oxygen-vacancy–hydrogen complex near the interface of an amorphous Al2O3 film on amorphous InGa3Zn2O8, z = 0.8 Å into amorphous InGa3Zn2O8, with z = 0 at interface 2
functional: HSE06
remark: one site in one model; a metastable level; the passivant doesn't stay bonded at the defect; includes a wider rearrangement of the stack; this method missed its lab check
ε(+2/+1) − E_VBM, a-InGa3Zn2O8: 1.61 eV

an O vacancy near the interface of amorphous HfO2 on amorphous InGa3Zn2O8, 0.1 Å into the amorphous HfO2 from interface 2, at a site bonded to 2 Hf + 1 In + 1 Zn
functional: TASK
remark: one site in one model; a metastable level in HSE06; not converged with the cell's size; the same calculation in HSE06 missed its lab check
ε(+1/0) − E_VBM, a-InGa3Zn2O8: 1.93 eV